According to r²SCAN, an In atom (bonded to 5 O; 3.89 Å from the defect) at an O vacancy holding one H (charge -1; as H on metal; the missing O was bonded to 1 In, 1 Ga and 1 Zn; nearest metals In at 1.6 Å, Ga at 1.7 Å, Zn at 2.5 Å, Zn at 2.7 Å and Ga at 3.7 Å) in amorphous InGaZnO4 (remark: such values missed their lab check, which had only other elements; a learned potential made the glass; metals trap two of the electrons, and in HSE06 such forms are almost never as stable as charge +1) has a quadrupole coupling C_Q of ¹¹⁵In of -162 MHz and a field-gradient asymmetry η of 0.62.
According to HSE06 on r²SCAN geometries, an In atom (bonded to 6 O; 3.02 Å from the defect) at interstitial H (charge +1; as a hydroxyl; nearest metals In at 2.5 Å, In at 2.5 Å, In at 3.0 Å, In at 3.0 Å and In at 3.0 Å) in a-InGaZnO (In:Ga:Zn = 5:1:3) (remark: such values missed their lab check, which had only other elements; a learned potential made the glass) has a quadrupole coupling C_Q of ¹¹⁵In of -146 MHz.
At the r²SCAN level, an In atom (bonded to 6 O; 3.89 Å from the defect) at interstitial H (charge -1; as a hydroxyl; nearest metals Zn at 2.3 Å, Zn at 2.4 Å, Ga at 2.5 Å, In at 2.7 Å and In at 3.0 Å) in a-InGaZnO (In:Ga:Zn = 1:2:1) (remark: such values missed their lab check, which had only other elements; a learned potential made the glass; metals trap two of the electrons, and in HSE06 such forms are almost never as stable as charge +1; the sign means little, as η is near 1) shows a quadrupole coupling C_Q of ¹¹⁵In of -225 MHz and a field-gradient asymmetry η of 0.97.
According to HSE06 on r²SCAN geometries, an In atom (bonded to 6 O; 3.94 Å from the defect) at an O vacancy (charge +2; the missing O was bonded to 1 In and 2 Zn; nearest metals Zn at 2.2 Å, In at 2.6 Å, Zn at 2.9 Å, Zn at 3.2 Å and In at 3.2 Å) in a-InGaZnO (In:Ga:Zn = 3:1:2) (remark: such values missed their lab check, which had only other elements; a learned potential made the glass) has a quadrupole coupling C_Q of ¹¹⁵In of 122 MHz.
At the r²SCAN with semicore states level, an In atom (bonded to 6 O at 2.13 to 2.28 Å) in amorphous In-Ga-Zn oxide (In:Ga:Zn = 1:1:2) (defect-free, quenched sample 6) (remark: such values missed their lab check, which had only other elements; a learned potential made the glass) shows a quadrupole coupling C_Q of ¹¹⁵In of -232 MHz.
According to r²SCAN with semicore states, an In atom (bonded to 6 O at 2.16 to 2.26 Å) in a-InGaZnO (In:Ga:Zn = 2:1:1) (defect-free, quenched sample 6) (remark: such values missed their lab check, which had only other elements; a learned potential made the glass) has a quadrupole coupling C_Q of ¹¹⁵In of 154 MHz.
At the HSE06 on r²SCAN geometries level, an In atom (bonded to 6 O at 2.16 to 2.36 Å) in amorphous In2O3 (defect-free, quenched sample 4) (remark: such values missed their lab check, which had only other elements; a learned potential made the glass) shows a quadrupole coupling C_Q of ¹¹⁵In of 202 MHz.
At the LAK on r²SCAN geometries level, an In atom (bonded to 5 O; to 6 O without the defect; 2.46 Å from the defect) at an O vacancy (charge +2; the missing O was bonded to 3 In and 1 Zn; nearest metals In at 2.4 Å, In at 2.5 Å, Zn at 2.7 Å, In at 2.9 Å and Zn at 3.1 Å) in amorphous In-Ga-Zn oxide (In:Ga:Zn = 5:1:6) (remark: such values missed their lab check, which had only other elements; a learned potential made the glass) shows a quadrupole coupling C_Q of ¹¹⁵In of -317 MHz.
According to LAK on r²SCAN geometries, an In atom (bonded to 5 O and 1 H; to 5 O without the defect; 1.97 Å from the defect) at an O vacancy holding one H (charge +1; as H on metal; the missing O was bonded to 2 In and 2 Ga; nearest metals Ga at 2.1 Å, In at 2.2 Å, In at 2.2 Å, Ga at 2.4 Å and In at 3.5 Å) in a-InGaZnO (In:Ga:Zn = 3:2:1) (remark: such values missed their lab check, which had only other elements; a learned potential made the glass) has a quadrupole coupling C_Q of ¹¹⁵In of -209 MHz.
According to r²SCAN, an In atom (bonded to 5 O at 2.06 to 2.24 Å) in amorphous ternary oxide containing indium and gallium in a mole ratio of 3 to 1 (defect-free, quenched sample 2) (remark: such values missed their lab check, which had only other elements; a learned potential made the glass) has a quadrupole coupling C_Q of ¹¹⁵In of -145 MHz and a field-gradient asymmetry η of 0.64.
At the HSE06 on r²SCAN geometries level, an In atom (bonded to 6 O at 2.09 to 2.28 Å) in a-InGaZnO (In:Ga:Zn = 10:1:1) (defect-free, quenched sample 4) (remark: such values missed their lab check, which had only other elements; a learned potential made the glass) shows a quadrupole coupling C_Q of ¹¹⁵In of 195 MHz.
At the LAK on r²SCAN geometries level, an In atom (bonded to 5 O; to 6 O without the defect; 2.59 Å from the defect) at an O vacancy (charge 0; the missing O was bonded to 2 In, 1 Ga and 1 Zn; nearest metals Zn at 1.8 Å, In at 1.8 Å, Ga at 2.3 Å, In at 2.6 Å and Zn at 3.3 Å) in a-InGaZnO (In:Ga:Zn = 1:3:6) (remark: such values missed their lab check, which had only other elements; a learned potential made the glass; it may ionize in a larger cell) shows a quadrupole coupling C_Q of ¹¹⁵In of 243 MHz.
According to r²SCAN, an In atom (bonded to 6 O; 3.98 Å from the defect) at an O vacancy holding one H (charge -1; as H on metal; the missing O was bonded to 4 In; nearest metals In at 2.1 Å, In at 2.3 Å, In at 2.3 Å, In at 2.6 Å and Ga at 3.1 Å) in amorphous In-Ga oxide (In:Ga = 1:1) (remark: such values missed their lab check, which had only other elements; a learned potential made the glass; it may ionize in a larger cell; metals trap two of the electrons, and in HSE06 such forms are almost never as stable as charge +1; the sign means little, as η is near 1) has a quadrupole coupling C_Q of ¹¹⁵In of -96 MHz and a field-gradient asymmetry η of 0.90.
At the HSE06 on r²SCAN geometries level, an In atom (bonded to 5 O; to 6 O without the defect; 3.96 Å from the defect) at an O vacancy (charge +2; the missing O was bonded to 1 In and 3 Ga; nearest metals Ga at 2.2 Å, In at 2.3 Å, Ga at 2.5 Å, Ga at 2.6 Å and Ga at 3.0 Å) in a-InGaZnO (In:Ga:Zn = 1:3:2) (remark: such values missed their lab check, which had only other elements; a learned potential made the glass) shows a quadrupole coupling C_Q of ¹¹⁵In of 160 MHz.
At the r²SCAN level, an In atom (bonded to 4 O; 2.91 Å from the defect) at interstitial H (charge +1; as a hydroxyl; nearest metals Zn at 2.3 Å, In at 2.6 Å, In at 2.6 Å, Zn at 2.6 Å and In at 2.9 Å) in amorphous ternary oxide containing indium and zinc in a mole ratio of 2 to 1 (remark: such values missed their lab check, which had only other elements; a learned potential made the glass) shows a quadrupole coupling C_Q of ¹¹⁵In of -190 MHz and a field-gradient asymmetry η of 0.35.
According to LAK on r²SCAN geometries, an In atom (bonded to 5 O; 3.62 Å from the defect) at an O vacancy (charge 0; the missing O was bonded to 3 In; nearest metals In at 1.7 Å, In at 2.0 Å, In at 2.6 Å, Zn at 3.3 Å and In at 3.6 Å) in amorphous In-Ga-Zn oxide (In:Ga:Zn = 3:1:1) (remark: such values missed their lab check, which had only other elements; a learned potential made the glass) has a quadrupole coupling C_Q of ¹¹⁵In of -263 MHz.
At the r²SCAN level, an In atom (bonded to 6 O; 2.77 Å from the defect) at interstitial H (charge -1; as a hydroxyl; nearest metals In at 2.6 Å, Zn at 2.7 Å, In at 2.7 Å, In at 2.7 Å and In at 2.8 Å) in amorphous In-Ga-Zn oxide (In:Ga:Zn = 2:1:2) (remark: such values missed their lab check, which had only other elements; a learned potential made the glass; it may ionize in a larger cell; metals trap two of the electrons, and in HSE06 such forms are almost never as stable as charge +1; includes a lasting rearrangement of the glass) shows a quadrupole coupling C_Q of ¹¹⁵In of -202 MHz and a field-gradient asymmetry η of 0.84.
At the r²SCAN level, an In atom (bonded to 5 O at 2.08 to 2.22 Å) in a-InGaZnO (In:Ga:Zn = 2:3:1) (defect-free, quenched sample 1) (remark: such values missed their lab check, which had only other elements; a learned potential made the glass) shows a quadrupole coupling C_Q of ¹¹⁵In of 188 MHz and a field-gradient asymmetry η of 0.15.
According to r²SCAN, an In atom (bonded to 5 O; 3.21 Å from the defect) at interstitial H (charge -1; as a hydroxyl; nearest metals Zn at 2.3 Å, Zn at 2.3 Å, Zn at 2.6 Å, Zn at 2.7 Å and Zn at 2.9 Å) in amorphous ternary oxide containing indium and zinc in a mole ratio of 1 to 5 (remark: such values missed their lab check, which had only other elements; a learned potential made the glass; it may ionize in a larger cell; metals trap two of the electrons, and in HSE06 such forms are almost never as stable as charge +1; the sign means little, as η is near 1) has a quadrupole coupling C_Q of ¹¹⁵In of -125 MHz and a field-gradient asymmetry η of 0.99.
According to HSE06 on r²SCAN geometries, an In atom (bonded to 6 O at 2.09 to 2.41 Å) in amorphous ternary oxide containing indium and gallium in a mole ratio of 1 to 2 (defect-free, quenched sample 2) (remark: such values missed their lab check, which had only other elements; a learned potential made the glass; the sign means little, as η is near 1) has a quadrupole coupling C_Q of ¹¹⁵In of -165 MHz.
At the r²SCAN level, an In atom (bonded to 5 O; 3.78 Å from the defect) at an O vacancy (charge +2; the missing O was bonded to 1 In and 3 Zn; nearest metals In at 1.6 Å, Zn at 2.5 Å, Zn at 2.5 Å, Zn at 2.7 Å and Ga at 3.0 Å) in a-InGaZnO (In:Ga:Zn = 1:1:4) (remark: such values missed their lab check, which had only other elements; a learned potential made the glass) shows a quadrupole coupling C_Q of ¹¹⁵In of 165 MHz and a field-gradient asymmetry η of 0.47.
According to r²SCAN with semicore states, an In atom (bonded to 5 O at 2.07 to 2.17 Å) in a-InGaZnO (In:Ga:Zn = 4:2:3) (defect-free, quenched sample 3) (remark: such values missed their lab check, which had only other elements; a learned potential made the glass) has a quadrupole coupling C_Q of ¹¹⁵In of -281 MHz.
According to r²SCAN, an In atom (bonded to 4 O and 1 H; to 5 O without the defect; 2.09 Å from the defect) at interstitial H (charge -1; as H on metal; nearest metals In at 2.0 Å, In at 2.1 Å, Zn at 2.4 Å, Zn at 2.6 Å and Zn at 2.7 Å) in amorphous ternary oxide containing indium and zinc in a mole ratio of 1 to 3 (remark: such values missed their lab check, which had only other elements; a learned potential made the glass; usually not the lowest form at this charge; the sign means little, as η is near 1) has a quadrupole coupling C_Q of ¹¹⁵In of -243 MHz and a field-gradient asymmetry η of 0.96.
According to r²SCAN, an In atom (neighbours O at 2.08, 2.18, 2.19 and 2.22 Å; H at 1.76 Å; nearest metal In at 3.30 Å; 1.76 Å from the defect) at interstitial H (charge -1; as H on metal; nearest metals In at 1.8 Å, In at 2.0 Å, Ga at 2.8 Å, In at 3.1 Å and Zn at 3.2 Å) in a-InGaZnO (In:Ga:Zn = 2:2:1) (remark: such values missed their lab check, which had only other elements; a learned potential made the glass; usually not the lowest form at this charge; the sign means little, as η is near 1) has a quadrupole coupling C_Q of ¹¹⁵In of 357 MHz and a field-gradient asymmetry η of 0.94.
According to LAK on r²SCAN geometries, an In atom (bonded to 4 O and 1 H; to 5 O without the defect; 1.89 Å from the defect) at an O vacancy holding two H (charge +2; as one H on metal and a hydroxyl; the missing O was bonded to 2 In and 2 Zn; nearest metals Zn at 1.9 Å, In at 2.0 Å, In at 2.3 Å, Zn at 3.0 Å and Zn at 3.5 Å) in amorphous ternary oxide containing indium and zinc in a mole ratio of 1 to 2 (remark: such values missed their lab check, which had only other elements; a learned potential made the glass) has a quadrupole coupling C_Q of ¹¹⁵In of -211 MHz.
At the HSE06 on r²SCAN geometries level, an In atom (neighbours O at 2.11, 2.20, 2.22, 2.22 and 2.32 Å; H at 1.94 Å; nearest metal Ga at 3.06 Å; 1.94 Å from the defect) at an O vacancy holding one H (charge +1; as H on metal; the missing O was bonded to 3 In and 1 Ga; nearest metals In at 2.1 Å, Ga at 2.1 Å, In at 2.4 Å, In at 2.6 Å and In at 3.3 Å) in amorphous In-Ga oxide (In:Ga = 2:1) (remark: such values missed their lab check, which had only other elements; a learned potential made the glass; the sign means little, as η is near 1) shows a quadrupole coupling C_Q of ¹¹⁵In of -120 MHz and a field-gradient asymmetry η of 0.93.
At the LAK on r²SCAN geometries level, an In atom (bonded to 5 O; 2.98 Å from the defect) at an O vacancy holding two H (charge +2; as one H on metal and a hydroxyl; the missing O was bonded to 1 In and 2 Zn; nearest metals Zn at 1.9 Å, In at 2.2 Å, Zn at 2.4 Å, In at 3.1 Å and Zn at 3.6 Å) in a-InGaZnO (In:Ga:Zn = 2:1:3) (remark: such values missed their lab check, which had only other elements; a learned potential made the glass) shows a quadrupole coupling C_Q of ¹¹⁵In of -271 MHz.